DFT results

Formula & System & Functional & Remark & Result \\
\hline
the gas-phase reaction Al(N(CH3)2)2(acac) → Al(N(CH3)2)(CH3N)(acac) + CH3 & acac: acetylacetonate & rev-vdW-DF2//PBE0-D3(BJ) & not checked against measurements & ΔH_298K of reaction 357.1 kJ/mol \\
tetragonal (P42/nmc) HfO2 with Y on 3.12% of the cation sites, Sc on 3.12% of the cation sites and compensating vacancies on 1.56% of the O sites & stress-free, one quasi-random Hf30YScO63 cell & DFT (LDA) & not checked against measurements; the tetragonal cell is distorted, and is tetragonal only on average & tr(ε_∞)/3 5.12 \\
AlN(0001) with 0.75 ML NH2 and 0.25 ML NH3 on the top-layer Al sites & etch step *Al + *NH2 + HF(g) + H2O(g) → *Al-F + H2O(g) + NH3(g) (HF turning NH2 into NH3, with H2O as the proton's relay), 1.00 nm² cell & RPBE//r2SCAN+rVV10 & not checked against measurements; the polar slab has an unscreened field & total adsorption energy of the two co-adsorbed reactants (negative for exothermic adsorption) -0.48 eV; overall reaction energy (isolated reactants to isolated products) -1.95 eV; ΔE (separated reactants → adsorbed products) 1.34 eV \\
the reaction AlH(CH3)2Cl* → Al(CH3)2Cl* + H* on Al-terminated γ-TiAl(110) & - & r2SCAN+rVV10//rev-vdW-DF2 & the same calculation in rev-vdW-DF2 missed its lab check; a bond is so stretched that an adsorbate may be little more than its pieces; the saddle has no imaginary mode on a rigid slab; the slab's lower magnetic state isn't used & energy barrier for the surface reaction from the adsorbed initial state 0.02 eV \\